## monoclinic Cs₅KF₆ (C2/m)
r2SCAN meta-GGA results
occupation n_5p per Cs atom: 5.9
cesium 5p band centre (filled states only, valence band top at zero): -5.39 eV
occupation n_3p per K atom: 6.0
potassium 3p band centre (filled states only, valence band top at zero): -10.34 eV
occupation n_2p per F atom: 5.9
fluorine 2p band centre (filled states only, valence band top at zero): -0.49 eV

## Hf6PdC4 (Cmcm)
r2SCAN meta-GGA results
occupation n_5d per Hf atom: 2.8
occupation n_4d per Pd atom: 9.1
band center ε_4d − EF of occupied Pd states: -4.09 eV
occupation n_2p per C atom: 3.4
band center ε_2p − EF of occupied C states: -3.10 eV

## tetragonal RbNa₂CrO₄ (I4̄2m)
r2SCAN+U results
occupation n_4p per Rb atom: 5.9
rubidium 4p band centre (filled states only, valence band top at zero): -11.21 eV
occupation n_3d per Cr atom: 4.0
chromium 3d band centre (filled states only, valence band top at zero): -4.92 eV
occupation n_2p per O atom: 5.0
oxygen 2p band centre (filled states only, valence band top at zero): -3.84 eV

## Fr3Cu3Sb2 (R-3m)
r2SCAN+rVV10 results
occupation n_3d per Cu atom: 9.9
copper 3d band centre (filled states only, valence band top at zero): -1.72 eV
occupation n_5s per Sb atom: 1.7
antimony 5s band centre (filled states only, valence band top at zero): -8.59 eV
occupation n_5p per Sb atom: 4.4
antimony 5p band centre (filled states only, valence band top at zero): -1.57 eV